Computed values

| Crystal | Space group | System | observed | Method | Result |
|---|---|---|---|---|---|
| trimanganese silicide | Pm-3n, #223 | - | Mn3Si (D0_3, Fm-3m): ordered moment = 0.19 μB (for Mn, 4.2 K, B/D sites) | DFT-PBEsol | density of states within about 0.2 eV of the Fermi level 1.392 states/eV per atom; spin polarisation near the Fermi level 36.07 %; largest spin moment on one atom 0.540 μB |
| BaCa2Sn | Cmcm, #63 | biaxial ε∥ = +1.6%, (001) plane | - | BEEF-vdW | density of states within about 0.2 eV of the Fermi level 0.458 states/eV per atom |